formula, symmetry, system, theory, remark, result
Pd7SeTe8, "Cm, No. 8", far configuration, hybrid DFT (HSE06), doubtful: it includes the strain energy of another functional's geometry, binding energy E_b of the defect pair (negative for attraction) 0.032 eV
Rb2CaBr4, "C2/m, No. 12", -, PET-MAD-S 1.6 (machine-learned potential), -, average volume per atom 35.5 Å3/atom
CuAlSe2, "P4_2/m, No. 84", -, DFT (r2SCAN), -, formation energy -0.63 eV/atom
FrGaP, Immm, "neutral Ga-on-P antisite, 30-atom cell", DFT (r2SCAN), -, average outward displacement of the defect's nearest neighbors 0.180 angstrom; largest displacement magnitude among host-lattice atoms 0.250 angstrom
Yb3Co, "Pnma, No. 62", "(100) surface, slab thickness = 7.1 Å", DFT (r2SCAN), -, WF 2.59 eV
AuAsO4, "C2/c, No. 15", -, PBEsol+D3(BJ), doubtful: it includes the strain energy of another functional's geometry, formation energy -0.64 eV/atom
MgRh2Pt, "P4/mmm, No. 123", "Cd atom occupying a Mg lattice site (Cd_Mg), on 1 of 8 sublattice sites", hybrid DFT (HSE06), -, mean density of states in a window of roughly ±0.4 eV centred on E_F 0.494 states/eV per atom
Fe4PtNi3, "P4/mmm, No. 123", "Mn atom occupying a Ni lattice site (Mn_Ni) (site 1 of 3), on 1 of 12 sublattice sites", r2SCAN+rVV10, -, substitutional energy 0.64 eV
ordered Mg0.75Zn0.25Se, "I-42m, No. 121", -, DFT (PBEsol), -, hole effective mass (harmonic mean over directions) 0.419 m_e
L12 Pt3In, -, "Pb atom occupying an In lattice site (Pb_In), 12.5% Pb substitution", rev-vdW-DF2, -, mean density of states in a window of roughly ±0.4 eV centred on E_F 0.667 states/eV per atom
Ga6N5As, "Cm, No. 8", "neutral N monovacancy (V_N) (site 4 of 5), 24 atoms/cell", DFT (PBEsol), -, mean density of states in a window of roughly ±0.4 eV centred on E_F 0.162 states/eV per atom
Sc2AlSi2, "P4/mbm, No. 127", "neutral Si monovacancy (V_Si), 30 atoms/cell", HSEsol, -, mean density of states in a window of roughly ±0.4 eV centred on E_F 0.345 states/eV per atom
Pt3Ni7, "Pmm2, No. 25", "(110) surface, slab thickness = 8.4 Å", HISS, doubtful: it includes the strain energy of another functional's geometry, surface energy per unit area 1.20 J/m2
ordered In0.125Ga0.375Al0.5As, "C2, No. 5", -, PET-OMAD-S (machine-learned potential), -, formation energy -0.34 eV/atom
Ti8NiIrCo2, "I4/mmm, No. 139", -, DFT (PBEsol), doubtful, highest spin magnetic moment among all atomic sites 0.323 μB
MgCr6P4, "P-6m2, No. 187", "neutral P monovacancy (V_P) (9-fold site), 33-site supercell, all Δμ = 0 relative to the elemental phases", DFT (LDA), doubtful: it includes the strain energy of another functional's geometry, energy of formation 3.75 eV